First-principles data

| crystal | system | functional | remark | result |
|---|---|---|---|---|
| BaZrO3 (perovskite, 8 f.u. cell, 1 Nb in place of Zr, 1 N in place of O) | lowest-energy configuration found, zero stress, space group P4, pseudocubic axes with a ≤ b ≤ c | r²SCAN+rVV10 | not checked against measurements; includes local shifts around the defects | average polar displacement of Zr along a 0.000 angstrom; mean Zr polar displacement along the b axis 0.000 angstrom; average polar displacement of Zr along c 0.027 angstrom; P_ionic from formal oxidation states 6.2 μC cm⁻² |
| SrZrO3 (perovskite, 8 f.u. cell, 1 Y in place of Zr, 1 F in place of O) | lowest-energy configuration found, zero stress, space group P1, pseudocubic axes with a ≤ b ≤ c | DFT-PBEsol | not checked against measurements; includes local shifts around the defects | average polar displacement of Zr along a 0.016 angstrom; mean Zr polar displacement along the b axis 0.002 angstrom; average polar displacement of Zr along c 0.007 angstrom |
| SrZrO3 (perovskite, 8 f.u.) with In-for-Zr substitution (×2) and O vacancy (×1) | most stable configuration found, stress-free, Pm symmetry, pseudocubic setting (a ≤ b ≤ c) | r²SCAN+rVV10 | not checked against measurements; includes local shifts around the defects | average polar displacement of Zr along a 0.000 angstrom; mean Zr polar displacement along the b axis 0.023 angstrom; average polar displacement of Zr along c 0.022 angstrom; P_ionic from formal oxidation states 2.8 μC cm⁻² |
| BaZrO3 (perovskite, 8 f.u.) with Al-for-Zr substitution (×2) and O vacancy (×1) | lowest-energy ordering among those sampled, stress-free, SG Amm2, pseudocubic lattice parameters ordered a ≤ b ≤ c | DFT-PBEsol | not checked against measurements; includes local shifts around the defects | average polar displacement of Zr along a 0.002 angstrom; mean Zr polar displacement along the b axis 0.002 angstrom; average polar displacement of Zr along c 0.000 angstrom; P_ionic from formal oxidation states 0.2 μC cm⁻² |